Computed values

Heusler AlCu$_{2}$Sc
functional: PBE
net moment: 0.00 μB per atom

B$_{3}$Li$_{5}$Mg$_{2}$N$_{6}$ in P3m1, trigonal
functional: r2SCAN
net moment: 0.00 μB per atom

Bi$_{2}$CoHfO$_{6}$ in P2$_{1}$/c, monoclinic
functional: r2SCAN
net moment: 0.00 μB per atom

MgO$_{4}$Re in C2/m, monoclinic
functional: r2SCAN
net moment: 0.00 μB per atom